First-principles data

- F₆TaZr (space group I4/mmm, no. 139): PBE V/N 18.1 A^3/atom
- H₂NbO₆Ta (space group R3̄, no. 148): HSE06 calculated bandgap 3.40 eV
- BiLi₄Nb₂O₁₂Ta (space group R3, no. 146): PBEsol V/N 10.7 A^3/atom
- AgF₆GeRb (space group P3m1, no. 156): HSE06@PBE calculated minimum direct energy gap 5.082 eV
- N₃PSn (space group Amm2, no. 38): LDA calculated minimum direct energy gap 1.293 eV
- O₃PbTi (space group Amm2, no. 38), +0.75% biaxial strain in the (001) plane: PBE lowest optical phonon frequency at Γ (imaginary shown as negative) 48.51 1/cm
- HfMoN₄W₂ (space group P3̄m1, no. 164), +1.5% biaxial strain in the (10-10) plane: r²SCAN V/N 10.6 A^3/atom
- TaTi (space group R3̄m, no. 166): PBEsol (remark: doubtful: it includes the strain energy of another functional's geometry) ΔE relative to P6̄m2 -8.12 meV/atom
- MgPd (space group P4/mmm, no. 123): PBE (remark: doubtful) average Fermi velocity 6.965 10⁵ m/s
- CCr₂FeSn (space group P4/mmm, no. 123): PBE (remark: doubtful) magnetic moment 0.72 μ_B/atom
- GeHfN₄Sn₂ (space group Cm, no. 8): PBE conduction-band effective mass 0.53 m_e
- ScIn3N4 (space group Cm), +2.4% biaxial strain in the (001) plane: PET-OMat-S+D3(BJ) (machine-learned potential) total energy per atom referenced to zero strain 10.77 meV/atom, mean in-plane stress σ_∥ (positive = tensile) 4.499 GPa
- AlBP₂ (space group P3̄m1, no. 164): rVV10 ΔH_f 0.15 eV atom⁻¹
- MgTe₃ (space group P4̄2₁m, no. 113): PBEsol calculated minimum direct energy gap 0.601 eV
- ZrMoN2 (space group P-6m2): PBEsol electronic DOS in a window of about ±0.2 eV centered on the Fermi energy 0.257 states/eV per atom, average Fermi velocity 2.571 10⁵ m/s
- Al₂InO₆Sc (space group Imm2, no. 44): GW (G₀W₀@PBE) calculated bandgap 4.08 eV
- HfN₄Nb₂Ta (space group P2/m, no. 10), at 5 GPa: revTPSS calculated bandgap 0.00 eV
- O₄SeZn, isolated sheet: PBE electron affinity 6.20 eV
- ordered In₀.₂₅Al₀.₇₅N (space group Cm, no. 8), -0.5% uniaxial strain along [001]: PBE+D3(BJ) conduction-band effective mass 0.25 m_e
- Co₃S₂Sn₂ (space group R3̄m, no. 166), spins ferromagnetic: PBE magnetic moment 0.14 μ_B/atom [measured: Co3S2Sn2 (shandite, R-3m): saturation moment per atom 0.124 μB (single crystal)]
- AuCuIn₈Mn₂ (space group P422, no. 89), +2% uniaxial strain along [110]: PBE ⟨ε_⊥⟩ -0.558 %
- Ga2B2AsPSb2 (space group Pm): PET-OMat-S+D3(BJ) (machine-learned potential) ΔH_f 0.18 eV atom⁻¹
- ReMoO6 (space group P4212), -3% biaxial strain in the (100) plane: r2SCAN+rVV10 electronic DOS in a window of about ±0.4 eV centered on the Fermi energy 0.150 states/eV per atom
- CaO₆SnSrZr (space group P4/mmm, no. 123): MACE-MPA-0 (machine-learned potential) (remark: without LO-TO splitting) highest phonon wavenumber at q = 0 (without LO–TO splitting) 777 1/cm